Q: What does PBEsol at r2SCAN's lattice give for N on C's site next to interstitial H in C (space group Fd-3m) (charge +1, C3v symmetry)?
A: The H-N bond distance at the defect site is 1.096 Å.

Q: What does RPBE at r2SCAN's lattice give for a Be–H defect pair (Be_Al–H_i) in wurtzite AlN (C3v-symmetric defect, net charge 0)?
A: The H-N bond distance at the defect site is 1.020 Å, the d(H···N) from the defect H to the closest acceptor it faces is 2.424 Å and the ⟨d(Be–N)⟩ over 3 N neighbors of the defect Be is 1.714 Å.